DFT results

bare TiN(100), Mo atom (bonded to 6 C) of intact adsorbed Mo(CO)6, coverage 0.86 per nm²
functional: PBEsol ΔSCF on r²SCAN+rVV10 geometries
remark: not checked against measurements; less sure for a transition metal in a compound
Mo 3d5/2 core-level shift vs. Mo bonded to 6 C in gaseous molybdenum hexacarbonyl (adsorbate-free surface work function added): -3.28 eV

Ru(0001) (clean surface), reaction SiMe3(NHSiMe3) → Si2C5H16N* + CH3* (SiMe3(NHSiMe3) = hexamethyldisilazane), simulation cell cross-section 1.01 nm²
functional: rev-vdW-DF2//r²SCAN+rVV10
remark: r2SCAN+rVV10 missed its lab check on barriers
reaction barrier from the adsorbed state: 0.57 eV
saddle-point energy relative to the isolated reactants: -0.18 eV

reaction between adsorbed acetylacetonate and adsorbed atomic oxygen forming CH3C(O)CHC(CH2)O* and OH* on Cu(111), acac: acetylacetonate
functional: harmonic transition-state theory on optB88-vdW//rev-vdW-DF2
remark: the same calculation in rev-vdW-DF2 missed its lab check on barriers
log10 of the reverse rate coefficient in s⁻¹ per surface site at 300 °C, for unit coverages of the reacting species: 8.8

H_i near the SiO2/4H-SiC(1-100) interface, 2.9 Å into the 4H-SiC from interface 1, bonded to 1 C + 1 Si at charge +1, bonded to 3 Si at charge -1
functional: r²SCAN
remark: one site in one model; a metastable level in HSE06; the same calculation in HSE06 missed its lab check
E(+1/0) − E_V in terms of the 4H-SiC valence band edge: 2.00 eV

otherwise H-terminated 1 ML Ge on Si(001)-(2×1), reaction PHC(CH3)3* → PH2* + CH2C(CH3)2(g) (β-hydride elimination; the group's β H atom goes to the P atom that bore the alkyl) at the two atoms of one dimer (Ge-PHC(CH3)3 and Ge-H), periodic surface cell, 2.36 nm²
functional: r²SCAN+rVV10
bond distance of the new H-P bond in the product state: 1.42 Å

aluminum-doped Hf0.5Zr0.5O2, antipolar orthorhombic phase (Pbca), 6.25% of cation sites doped, 1.56% of oxygen sites vacant as compensation, lattice-matched to the polar phase's (111) plane under -3% biaxial strain, own minimum-energy orientation, cation disorder from a single Hf15Zr15Al2O63 SQS
functional: r²SCAN
remark: not checked against measurements
shortest lattice parameter of the pseudocubic cell: 4.954 Å
intermediate pseudocubic lattice parameter: 5.031 Å
max(a_pc, b_pc, c_pc): 5.193 Å

a-Al2O3 slab with 7.2 surface OH per nm², reaction O-H* + MoF6 → O-MoF5* + HF at a full inhibitor layer of butylphosphonic acid (bound by BuPO3H2 + OH* → PC4H10O3* + H2O; 5.4 per nm²), less one molecule per cell,, simulation cell cross-section 1.11 nm²
functional: r²SCAN+rVV10
remark: one patch of a glass that a learned potential made; the reference layer relaxed to a lower form; the slab has a lower form
Bader atomic charge of the O atom taking part in the reaction, at the transition state: -1.21 e
Bader atomic charge of the H atom taking part in the reaction, at the transition state: 0.68 e
Bader atomic charge of the Mo atom taking part in the reaction, at the transition state: 3.11 e
Bader atomic charge of the F atom taking part in the reaction, at the transition state: -0.72 e

Cu_2 on Si(111) terminated with 1 ML CH3, counted as one CH3 per top Si atom, minimum-energy configuration found, non-reacted with the surface
functional: r²SCAN+rVV10
remark: this method missed its lab check; an atom lies within the surface; may include a change of the surface itself; includes the cost of raising sunken adatoms to the surface
E_b = [n E_adatom/slab − E_cluster/slab − (n − 1) E_slab]/n: -0.74 eV
E_(N−1) + E_1 − E_N (adsorbed clusters and isolated adatom): -1.49 eV

α-cristobalite SiO2(101) with 4.9 single silanols per nm², Cl atom (in Cl3HHfInO2; bonded to Hf; accepting 2 H bonds from O) of the adsorbed product of the step In-O-H* + HfCl4 → In-O-HfCl3* + HCl (earlier: InMe3 binds at O-H and loses Me as CH4, then H2O replaces the grafted group's Me with OH, releasing CH4 (twice)), coverage 0.61 per nm²
functional: HSE06 ΔSCF on r²SCAN+rVV10 geometries
remark: not checked against measurements; the product may have lower forms
Cl 2p3/2 CLS vs. Hf-bonded Cl in gas-phase HfCl4: -1.20 eV

(Al, W)-codoped t-Hf0.5Zr0.5O2 (P42/nmc) with dopants on 12.5% and 6.25% of cation sites, respectively, zero pressure, one Hf13Zr13Al4W2O64 SQS
functional: r²SCAN+rVV10
remark: the tetragonal cell is distorted, and is tetragonal only on average
volume per cation: 32.97 Å3

gas-phase reaction Ti(nBu)(NMe2)3 → Ti(NMe2)3 + nBu
functional: a collision-limit estimate on r²SCAN-D4//PBE0-D3(BJ)
remark: not checked against measurements
upper-limit estimate of log10(k_∞ / s⁻¹) at T = 200 °C: -6.9
upper-limit estimate of log10(k_∞ / s⁻¹) at T = 300 °C: -2.1
upper-limit estimate of log10(k_∞ / s⁻¹) at T = 400 °C: 1.2

O adatom on freestanding monolayer 1T-ZrSe2
functional: rev-vdW-DF2
remark: the same atoms are lower as another defect; a lower state was found; not checked against measurements
binding energy of the free neutral atom to the sheet (positive if bound): 2.26 eV

gas-phase dissociative ionization e⁻ + RhCp(C2Me2)(CO) → RhCp(CO) + MeC≡CMe⁺ + 2 e⁻, C2Me2: 2-butyne
functional: r²SCAN-D4//ωB97X-D3(BJ)
remark: not checked against measurements; a ground state's spin is unsure
thermochemical threshold at 0 K: 11.05 eV

C (Fd-3m), O on C's site, charge +2, no free-carrier scattering
functional: r²SCAN + T-matrix and Boltzmann transport
remark: this method missed its lab check on dopants that give free carriers
phonon thermal conductivity at 300 K and a defect density of 1 × 10¹⁷ cm⁻³: 2330 W m-1 K-1
lattice thermal conductivity at 300 K for a defect concentration of 1 × 10¹⁸ cm⁻³: 2230 W m-1 K-1
lattice thermal conductivity (LTC) with 1 × 10^19 defects/cm^3 at T = 300 K: 1720 W m-1 K-1
lattice thermal conductivity at 300 K for a defect concentration of 1 × 10²⁰ cm⁻³: 763 W m-1 K-1
lattice thermal conductivity κ_L (300 K, 1e21 defects/cm³): 281 W m-1 K-1

FSG (SiOF) with 7 at.% F (modeled as Si36F8O68), reaction Si-O + H2 → Si-H + H-O of one molecule with one Si-O bond, attack at the Si of one SiO4 unit, 1.62 Å bond taken as typical, leaving O shared by 2 Si with a bridging angle of 150°
functional: rev-vdW-DF2 on r²SCAN+rVV10 geometries
remark: not checked against measurements; the glass is a bond-switching model
ΔE(free molecule + empty glass → pre-reaction complex): -0.15 eV

[Ni(SO4)(H2O)5] in water, octahedral, triplet, ligand bound by 1 sulfuryl O; ligand, in any protonation state: sulfate
functional: ωB97M-V/SMD//B3LYP-D4 with no outer waters
Wiberg bond order from Ni to the ligand's sulfuryl O: 0.20
smallest Wiberg bond order among the Ni–OH2 bonds: 0.15
max Wiberg BO for Ni–aqua bonds: 0.17

aqueous cleavage of the Si-O bond of Si(OH)2(O⁻)-OSiH3 (a cluster model of SiO2 in an alkali) by acid hydrolysis with H3O⁺, 3 additional explicit water molecules, 1 M etchant, associative mechanism
functional: PBE0-D3(BJ)/SMD//B3LYP-D4
remark: this method missed its lab check; the change with temperature is unreliable
log10 of the reaction rate per bond in 1/s from the Eyring equation at 80 °C with 1 M etchant: 1.7
log10 of the reaction rate per bond in 1/s from the Eyring equation at 160 °C with 1 M etchant: 3.4

CH3CH* on Al/Rh-terminated RhAl(110)
functional: rev-vdW-DF2
net adsorbate charge (Bader partitioning of the electron density): -0.52 e
Δφ on adsorption at 1.01 nm² per adsorbate: -0.35 eV
wavenumber of the stiffest harmonic adsorbate mode: 2997 cm⁻¹

glassy Ga2O3, Ga atom (bonded to 5 O; 2.94 Å from the defect) at an O vacancy holding one H (charge -1; as H on metal; the missing O was bonded to 3 Ga; nearest metals Ga at 1.5 Å, Ga at 1.7 Å, Ga at 2.2 Å, Ga at 2.9 Å and Ga at 3.4 Å)
functional: r²SCAN
remark: not checked against measurements; a learned potential made the glass; metals trap two of the electrons, and in HSE06 such forms are almost never as stable as charge +1; includes a lasting rearrangement of the glass; without the cell's charged background, about 0.2 eV higher per unit of positive charge; with the core hole its sign may differ
initial-state Ga 1s binding energy relative to the average for gallium in the defect-free film: -0.04 eV
initial-state Ga 1s core-level shift (CLS) from the same atom's binding energy in the pristine structure: -0.02 eV

reaction Ni(iPr-dad)2(g) + AlI3(g) → NiAl(s) + 6 C2H2(g) + 4 HCN(g) + 13/2 H2(g) + 3 HI(g), iPr-dad: 1,4-diisopropyl-1,4-diazabutadiene
functional: optB88-vdW//rev-vdW-DF2
remark: this method missed its lab check, putting depositions too far uphill
electronic energy change of the reaction, ΔE: 25.20 eV
reaction Gibbs energy at 200 °C with all gaseous species at partial pressures of 1 bar: 9.99 eV
reaction Gibbs energy at 300 °C with all gaseous species at partial pressures of 1 bar: 7.38 eV
reaction Gibbs energy at 400 °C with all gaseous species at partial pressures of 1 bar: 4.75 eV

7-cation-layer free-standing (110) slab of NaCl-type MgO (Fm-3m), without adsorbed species
functional: r²SCAN on r²SCAN+rVV10 geometries
remark: not checked against measurements
surface formation energy (mean of both faces): 2.52 J/m2
energy relative to the bulk rock salt (Fm-3m) phase: 557.8 meV per cation
magnitude of the vacuum-level step across the film: 0.00 eV

low-density amorphous InGaZnO4 (5.53 g/cm³), O atom (bonded to 1 In, 1 Ga and 1 Zn; 3.20 Å from the defect) at an O vacancy holding one H (charge +1; as H on metal; the missing O was bonded to 1 In, 1 Ga and 1 Zn; nearest metals Zn at 1.9 Å, In at 2.1 Å, Ga at 2.7 Å, Zn at 3.4 Å and Zn at 3.4 Å)
functional: r²SCAN
remark: not checked against measurements; a learned potential made the glass; includes a lasting rearrangement of the glass; without the cell's charged background, about 0.2 eV higher per unit of positive charge; with the core hole its sign may differ
initial-state O 1s binding energy relative to the average for oxygen in the defect-free film: 0.04 eV
initial-state O 1s core-level shift (CLS) from the same atom's binding energy in the pristine structure: 0.12 eV

CH3CH2C* dissociation to CH3CHC* and H* on Mo/Si-terminated t-MoSi2(110)
functional: harmonic transition-state theory on rev-vdW-DF2
remark: this method missed its lab check on barriers
log10 k_fwd (s⁻¹) at 200 °C: 7.8
log10 k_fwd (s⁻¹) at 300 °C: 8.7
log10 k_fwd (s⁻¹) at 400 °C: 9.2
log10 of the reverse rate coefficient in s⁻¹ per surface site at 300 °C, for unit coverages of the reacting species: 10.4

the gas-phase reaction [GaH2(OEt)]2 → 2 GaH2(OEt)
functional: a collision-limit estimate on PBE0-D3(BJ)
remark: not checked against measurements
upper-limit estimate of log10(k_∞ / s⁻¹) at T = 200 °C: -0.3
upper-limit estimate of log10(k_∞ / s⁻¹) at T = 300 °C: 3.2
upper-limit estimate of log10(k_∞ / s⁻¹) at T = 400 °C: 5.7

hydroxylated monoclinic ZrO2(-111), with 4.5 bridging OH per nm², reaction O-H* + MoO2Cl2 → O-MoO2Cl* + HCl at a full inhibitor layer of bis(dimethylamino)dimethylsilane (bound by SiMe2(NMe2)2 + H* → SiC4H12N* + C2H7N; 2.3 per nm²), less one molecule per cell,, 1.33 nm² cell, gas at 10 Pa
functional: transition-state theory on r²SCAN+rVV10
remark: not checked against measurements; from a constrained structure, not a true saddle; the true top may be higher; with estimated vibrations
Arrhenius activation energy of the reaction from the adsorbed state at 400 °C: 0.69 eV
log10(A / s⁻¹) for the reaction from the adsorbed state at 400 °C: 13.2
log10 of the first-order rate constant for reaction of the adsorbed species, in s⁻¹, at 400 °C: 8.1
log10 of the rate constant of the reverse reaction in s⁻¹ at 400 °C: 9.1
log10 of the reactive sticking coefficient at 400 °C: 0.0

the reaction CH3N(C)CH2CHCH2* + O* → CH3N(C)CH2CCH2* + OH* on Ni(111)
functional: harmonic transition-state theory on RPBE//rev-vdW-DF2
log10(k_f/s⁻¹) at 200 °C, per site at unit coverages: -0.5
log10(k_f/s⁻¹) at 300 °C, per site at unit coverages: 2.0
log10(k_f/s⁻¹) at 400 °C, per site at unit coverages: 3.7
log10 of the reverse rate coefficient in s⁻¹ per surface site at 300 °C, for unit coverages of the reacting species: 4.7

adsorbed CH2CCHCCH on Mo(321)
functional: detailed balance with unit sticking on rev-vdW-DF2
remark: this method missed its lab check on binding energies
desorption rate constant at 200 °C, log10(k/s⁻¹): -43.4
desorption rate constant at 300 °C, log10(k/s⁻¹): -32.4
desorption rate constant at 400 °C, log10(k/s⁻¹): -24.7

a Si vacancy near the interface of SiO2 on Si0.75Ge0.25(110) strained to Si, 4.5 Å into the Si0.75Ge0.25 from interface 2, at a site bonded to 1 Ge + 3 Si, Fermi level at the VBM of Si0.75Ge0.25, against Si
functional: r²SCAN
remark: one site in one model; a broken-symmetry spin state; not checked against measurements
defect formation energy in charge state 0: 3.44 eV

tetragonal (P42/nmc) HfO2 with Y on 6.25% of the cation sites and compensating vacancies on 1.56% of the O sites, clamped to the polar phase's (111) plane at +3% biaxial strain, in its own lowest orientation, one quasi-random Hf30Y2O63 cell
functional: PBEsol
remark: not checked against measurements; the tetragonal cell is distorted, and is tetragonal only on average
calculated VBM–CBM gap (counting any defect levels): 4.22 eV

zinc blende GaSb, Zr-on-Ga substitution (Zr_Ga)
functional: r²SCAN+rVV10
remark: this charge state isn't settled
QTAIM charge of the Zr atom with the defect in the -1 charge state: 1.30 e

Pt(MeCp) adsorbed on Si-terminated PtSi(011) (axes b < a < c)
functional: rev-vdW-DF2
d_min(Pt–Si), adsorbate Pt to surface Si: 2.33 Å
shortest adsorbate-surface Pt-Pt bond length: 2.76 Å
d_min(C–Si), adsorbate C to surface Si: 1.98 Å
max. C-C bond length (adsorbate): 1.52 Å
maximum Pt-C bond length within the adsorbate: 2.30 Å

gaseous c-Si5H10, name: cyclopentasilane
functional: ωB97X-D3(BJ)
sum of Hirshfeld atomic charges within each SiH2 group: 0.00 e